{"formula": "BaMgLaRuO₆", "sg": "#82", "case": "Rb_Ba, substitution level 1/4", "xc": "PET-OMat-S (machine-learned potential)", "remark": "not the ground state", "ΔE_sub [eV]": 3.6}
{"formula": "hcp Ag", "sg": "#194", "case": "Nb_Ag, substitution level 1/36", "xc": "PBEsol", "ΔE_sub [eV]": 1.7}
{"formula": "Ca₂AuAg", "sg": "#225", "case": "Pb_Au, substitution level 1/8", "xc": "r2SCAN", "remark": "doubtful", "ΔE_sub [eV]": 0.2}
{"formula": "Co₂Al₅", "sg": "#194", "case": "Ir_Co (12-fold site), substitution level 1/8", "xc": "mBEEF", "remark": "doubtful: it includes the strain energy of another functional's geometry", "ΔE_sub [eV]": -1.2}
{"formula": "SrIrZnO₅", "sg": "#15", "case": "Cd_Zn, substitution level 1/4", "xc": "r2SCAN", "ΔE_sub [eV]": 1.3}
{"formula": "Sc₄PdNi₃", "sg": "#166", "case": "Ag_Pd, substitution level 1/4", "xc": "PET-MAD-S 1.6 (machine-learned potential)", "ΔE_sub [eV]": 1.4}
{"formula": "SrLaAuGe", "sg": "F-43m", "case": "Si substituting for Ge, 1 in 8", "xc": "PBEsol", "ΔE_sub [eV]": 0.5}
{"formula": "CoB", "sg": "#141", "case": "Ni_Co, substitution level 1/16", "xc": "PBEsol", "ΔE_sub [eV]": 0.0}
{"formula": "CuBiO₂", "sg": "#2", "case": "Zn_Cu (site 2 of 2), substitution level 1/6", "xc": "r2SCAN+rVV10", "ΔE_sub [eV]": 0.4}
{"formula": "LaVO3", "sg": "Pnma", "case": "H substituting for O (5-fold site), 1 in 24", "xc": "PBEsol", "remark": "not the ground state", "ΔE_sub [eV]": 4.6}
{"formula": "hexagonal TiB₂", "case": "Rh_Ti, substitution level 1/8", "xc": "PBEsol", "ΔE_sub [eV]": 4.0}
{"formula": "B11 TiAg", "case": "Co_Ag, substitution level 1/16", "xc": "PBEsol", "ΔE_sub [eV]": 0.7}
{"formula": "W₂MoN₃", "sg": "#187", "case": "S_N (next to 6 W), substitution level 1/12", "xc": "PBEsol", "ΔE_sub [eV]": 2.3}
{"formula": "AlB2-type VB2", "sg": "P6/mmm", "case": "Ga substituting for B, 1 in 16", "xc": "MACE-MPA-0 (machine-learned potential)", "ΔE_sub [eV]": 3.7}
{"formula": "ZnSn₂", "sg": "#225", "case": "Li_Zn, substitution level 1/8", "xc": "BEEF-vdW", "remark": "doubtful", "ΔE_sub [eV]": -0.7}
{"formula": "Bi₃AsSe₃", "sg": "#11", "case": "Cl_Se (site 1 of 3), substitution level 1/12", "xc": "HSE06", "remark": "doubtful: it includes the strain energy of another functional's geometry", "ΔE_sub [eV]": -0.5}